First-principles data

r2SCAN+rVV10//rev-vdW-DF2 gives the reaction Ru(tmm)(CO)3* + O* → Ru(CH2C(CH)CH2)(CO)3* + OH* on Ru(10-15) (tmm: trimethylenemethane) (remark: this method puts whole depositions too far uphill) a reaction energy (each species adsorbed separately) of -0.26 eV.